DFT results

Calculations on PN3S2Cl4 (space group P1) with r2SCAN+D4 yield a formation enthalpy of -0.2 eV per atom.
Calculations on rhombohedral LiLuMgWO6 (space group R3) with DFT-r2SCAN yield a formation enthalpy of -2.9 eV per atom.
With DFT-r2SCAN, we obtain for hexagonal SrCo2Ga9 (space group P6/mmm) a formation enthalpy of -0.3 eV per atom.
Calculations on triclinic (As4S4)2(SCl2) (space group P1) with r2SCAN+D4 yield a formation enthalpy of -0.2 eV per atom.
Calculations on ThMg16Al12 (space group I-43m) with DFT-r2SCAN yield a formation enthalpy of -0.1 eV per atom.
With DFT-r2SCAN, we obtain for monoclinic ordered Cs0.5Rb0.5Sn (space group C2/c) a formation enthalpy of -0.4 eV per atom.
With r2SCAN+U, we obtain for Ni2Mn3Ti3O12 (space group R3) a formation enthalpy of -2.4 eV per atom.
Calculations on tetragonal Li2(BF4)F (space group I4_1/amd) with DFT-PBE yield a formation enthalpy of -2.9 eV per atom.
Calculations on Li5CoN2 (space group Pmmm) with DFT-r2SCAN yield a formation enthalpy of -0.4 eV per atom.
With DFT-HSE06, we obtain for monoclinic Li2Fe3SbO8 (space group Cm) a formation enthalpy of -1.7 eV per atom.
With r2SCAN+rVV10, we obtain for Ba2SmInSe5 (space group Cmc21) a formation enthalpy of -1.9 eV per atom.
With DFT-PBE, we obtain for rhombohedral V2Ru3Ge2 (space group R3m) a formation enthalpy of -0.3 eV per atom.
With HSEsol, we obtain for triclinic AgBr2 (space group P-1) a formation enthalpy of -0.3 eV per atom.
Calculations on monoclinic PbGe(AsO4)2 (space group C2/m) with DFT-r2SCAN yield a formation enthalpy of -1.5 eV per atom.
Calculations on YGeAs (space group P3m1) with DFT-r2SCAN yield a formation enthalpy of -0.9 eV per atom.
Calculations on CsRh3PbSe2 (space group R-3m) with DFT-r2SCAN yield a formation enthalpy of -0.4 eV per atom.
With DFT-r2SCAN, we obtain for tetragonal RbBiF4 (space group I4_1/amd) a formation enthalpy of -2.7 eV per atom.
Calculations on rhombohedral Ba3Pb4Te5Se2 (space group R-3m) with r2SCAN+rVV10 yield a formation enthalpy of -1.3 eV per atom.
With r2SCAN+U, we obtain for NaMnF3 (space group Pnma) a formation enthalpy of -3.0 eV per atom.
Calculations on rhombohedral Cs4Rb2Np2O9 (space group R-3m) with DFT-r2SCAN yield a formation enthalpy of -2.3 eV per atom.
With DFT-r2SCAN, we obtain for orthorhombic LiMgIr (space group Pnma) a formation enthalpy of -0.2 eV per atom.
With DFT-PBE, we obtain for tetragonal NdRu2Ge2 (space group I4/mmm) a formation enthalpy of -0.6 eV per atom.
Calculations on Ca2Y2S5 (space group P4/m) with r2SCAN+rVV10 yield a formation enthalpy of -2.4 eV per atom.
Calculations on ScZrCoSi2 (space group C2/m) with DFT-r2SCAN yield a formation enthalpy of -0.8 eV per atom.
Calculations on orthorhombic BaMnBiSb (space group Imm2) with DFT-r2SCAN yield a formation enthalpy of -0.8 eV per atom.
With DFT-r2SCAN, we obtain for hexagonal PdHg (space group P6_3/mmc) a formation enthalpy of -0.1 eV per atom. Experimentally, PdHg (P4/mmm) has a formation enthalpy of -11.3 kcal/mol.
Calculations on orthorhombic Rb2TeS2 (space group Imm2) with r2SCAN+rVV10 yield a formation enthalpy of -1.0 eV per atom.
With DFT-r2SCAN, we obtain for tetragonal ZnMnFe2S4 (space group I-42m) a formation enthalpy of -0.8 eV per atom.
Calculations on rhombohedral CuZn2Al (space group R-3m) with DFT-r2SCAN yield a formation enthalpy of 0.0 eV per atom.
With DFT-PBE, we obtain for tetragonal ordered InI0.5Br0.5 (space group P4/mmm) a formation enthalpy of -0.6 eV per atom.
With r2SCAN+rVV10, we obtain for Li2Pt2S5 (space group C2/m) a formation enthalpy of -0.7 eV per atom.
With r2SCAN+rVV10, we obtain for rhombohedral ordered Sb2Te1.5Se1.5 (space group R3m) a formation enthalpy of -0.2 eV per atom.